{"formula": "substrate-free ZrO2 film 6 cation layers thick, cut parallel to the (001) plane of the monoclinic P21/c crystal", "case": "In-doped on Zr sites in a 2×1 cell, 2 In and 1 O vacancy per 54 Å² cell, bare, dopants in the outermost cation layer", "xc": "r²SCAN+rVV10", "remark": "not checked against measurements", "ΔE_sol per In, C-type In2O3 → m-ZrO2 [eV per In]": 0.127, "change in the vacuum level difference across the slab relative to the undoped slab (surface closer to the dopants minus surface farther away) [eV]": -0.55}